DFT-PBEsol run on Cs2PbClI3Br2 (Fmm2) finished: volume = 39 Å³/atom
rev-vdW-DF2 run on Li2SnSSe2 (Imm2) finished: mean electron mass = 0.28 m_e
DFT-PBEsol run on Sr2CrNbO6 (C2/m), at 6 GPa (remark: not the ground state; without LO-TO splitting) finished: top optical phonon = 835 cm-1
r2SCAN+rVV10 run on Zr3Ta2Al (#65) (remark: doubtful: the cell and its end members may not have kept one structure) finished: energy of mixing from Ta5Al and Zr5Al in the Cmmm structure = 105.5 meV/atom